Computed values

compound & symmetry & system & method & result & observed \\
\hline
cubic Si7C & P-43m, cubic & As_C, 1 out of 4 & DFT-PBE & substitution energy -1.46 eV & - \\
tetragonal iron aluminate (FeAl2O4) & I4_1/amd, tetragonal & - & DFT-PBEsol & lattice constant a 5.748 Å; lattice constant c 8.127 Å & - \\
NbP & P-6m2 & neutral P vacancy, 36-atom cell, P-rich & SevenNet-l3i5 (machine-learned potential) & defect formation energy 3.17 eV & - \\
orthorhombic ordered InCl0.5Br0.5 & Amm2, orthorhombic & 2D sheet, 3-layer-thick film & GLLB-SC & hole mass (harmonic mean over directions) 0.276 m_e & - \\
(101) L10 CoPt surface & P4/mmm, tetragonal & d_slab = 10.9 Å & DFT (LDA) & net moment 1.16 μB/atom & - \\
(11-20) alpha-bismuth surface & - & d_slab = 9.2 Å & DFT-PBE & work function 4.03 eV & Bi (α-As type, R-3m): work function = 4.3 eV \\
C40 NbSi2 & P6222 & (0001) surface, 4.4 Å film & DFT-PBEsol & density of states within about 0.2 eV of the Fermi level 0.558 states/eV per atom & - \\
(010) monoclinic AlBN2 surface & Cm, monoclinic & d_slab = 5.3 Å & HSE06@PBE & ionization energy 5.91 eV & - \\
(010) monoclinic sodium gold lead germanide Na2Au2PbGe surface & Cm, monoclinic & d_slab = 4.6 Å & DFT-PBE & density of states within about 0.2 eV of the Fermi level 0.253 states/eV per atom & - \\
trigonal vanadium diselenide (VSe2) & P-3m1, trigonal & 2D sheet, 2-layer-thick film & vdW-DF & net moment 0.18 μB/atom & - \\
orthorhombic sodium aluminate (NaAlO2) & Pna2_1, orthorhombic & (010) slab, d_slab = 7.1 Å & DFT-PBE & mean distance to the nearest neighbour 1.868 Å; distance between the film's outermost nuclei 5.880 Å; shortest distance between two atoms 1.687 Å & - \\
antiperovskite Ti3AlC & - & - & DFT-r2SCAN & density of states within about 0.4 eV of the Fermi level 0.653 states/eV per atom & - \\
cubic ordered InSb0.75P0.25 & P-43m, cubic & - & DFT-PBE & volume 33.4 Å³/atom & - \\
Ge2SSe & P21/m & - & DFT (LDA) & mean electron mass 0.18 m_e & - \\
(010) orthorhombic tantalum vanadium carbide Ta2VC3 surface & Immm, orthorhombic & d_slab = 4.4 Å & DFT-PBEsol & surface energy 1.87 J/m2 & - \\
Ta & Im-3m & - & DFT-r2SCAN & density of states within about 0.4 eV of the Fermi level 1.298 states/eV per atom & - \\